Computed values

cubic Ca3NF3 (Pm-3m) was studied in r2SCAN+rVV10, where its crystal density equals 2.94 g cm⁻³, its formation energy with respect to competing phases equals 43 meV atom⁻¹ and its cohesive energy (E_coh) equals 5.13 eV atom⁻¹.
cubic RbSrPd4 (F-43m) was studied in r2SCAN, where its crystal density equals 8.07 g cm⁻³, its formation energy with respect to competing phases equals 39 meV atom⁻¹, its cohesive energy (E_coh) equals 3.49 eV atom⁻¹ and its electronic density of states at the Fermi level N(EF) equals 0.48 per eV per atom.
Within r2SCAN, triclinic Cs4GeO4 (P-1) is found to have a crystal density of 5.05 g cm⁻³, a formation energy with respect to competing phases of -41 meV atom⁻¹ and a cohesive energy (E_coh) of 3.75 eV atom⁻¹.
Within r2SCAN, orthorhombic AlPO4 (Cmcm) is found to have a crystal density of 3.50 g cm⁻³, a formation energy with respect to competing phases of 55 meV atom⁻¹ and a cohesive energy (E_coh) of 5.86 eV atom⁻¹. As measured, AlPO4 (berlinite, P3121) has a density of 2.57 g/cm³.